Simulation summary

We ran DFT-r2SCAN on Au3In2Ga (Cmcm, orthorhombic) and found that its bulk modulus K is 81 GPa.
When Ba4Hf3TiO12 (P4/mmm, tetragonal) is calculated with DFT-r2SCAN, the bulk modulus K is 172 GPa.
When CaAlSiO4F (C2/c) is calculated with DFT-r2SCAN, the bulk modulus K is 140 GPa.
When PtP3 (Im-3) is calculated with DFT-r2SCAN, the bulk modulus K is 141 GPa.
When Zr2CoCuSn2 (I-42d) is calculated with DFT-r2SCAN, the bulk modulus K is 126 GPa.
When YPdAl (Pnma, orthorhombic) is calculated with DFT-r2SCAN, the bulk modulus K is 103 GPa.
We ran r²SCAN+U on Mn5V4O12 (C2/c, monoclinic) and found that its bulk modulus K is 161 GPa.
We ran DFT-r2SCAN on Ca3ScPd4 (Pmmm, orthorhombic) and found that its bulk modulus K is 65 GPa.
When Cr2C (Pnnm) is calculated with DFT-r2SCAN, the bulk modulus K is 127 GPa.
When Cs3Cd7 (Cmmm, orthorhombic) is calculated with DFT-r2SCAN, the bulk modulus K is 18 GPa.
When LuFe2Al10 (Cmcm, orthorhombic) is calculated with DFT-r2SCAN, the bulk modulus K is 120 GPa.
When CsAg5Te4 (P2/c, monoclinic) is calculated with DFT-r2SCAN, the bulk modulus K is 31 GPa.